Simulation summary

Calculations on the (010) MnFe₃Co surface (Imm2) (3.5 Å thick film) with DFT (r2SCAN) (remark: doubtful: the result may owe much to the strain of another method's geometry) yield a magnetic moment of 2.9 μB per atom.